First-principles data

M'-YTaO4 (P2/c), Sb substituting for Ta, 1 in 4 by r²SCAN+D3(BJ)-ATM → substitutional energy 5.65 eV
Sc3RhNi2Sn3 intermetallic (P-62m), (10-10) surface plane, thickness t = 6.3 Å by r²SCAN+rVV10 → surface energy σ 1.83 J/m2
InSbSe3 (Cmc21), 2D sheet, thickness of 2 layers by HSE06+D3 → energy of cleavage 0.22 J/m2
Sc4PdZnAl2 intermetallic (R-3m) by r²SCAN+D3(BJ)-ATM → D(E) averaged from about 0.4 eV below to about 0.4 eV above E_F 0.587 states/eV per atom
Ta2Sn3SSe9 (P3m1), neutral V_Ta defect (site 1 of 2), 45-atom host supercell by rev-vdW-DF2 → D(E) averaged from about 0.4 eV below to about 0.4 eV above E_F 0.315 states/eV per atom
CdSn7O8 (cadmium tin oxide) (Pmm2), neutral V_Sn defect (site 3 of 4), 32-atom supercell, elemental reference states by vdW-DF-C09 (remark: doubtful: it includes the strain energy of another functional's geometry) → formation energy E_f 2.96 eV
SrPdF5 (strontium palladium fluoride) (C2/c), Ir_Pd defect, on 1 of 4 sublattice sites by PBEsol+DMFT → maximum PM-phase persistent d-shell moment 1.754 Bohr magnetons, largest instantaneous d-electron local moment 1.816 Bohr magnetons
Cd2HgZn2Se5 (cadmium mercury zinc selenide) (R3m), (11-20) surface plane, thickness t = 8.3 Å by SG4 → ionization potential 5.50 eV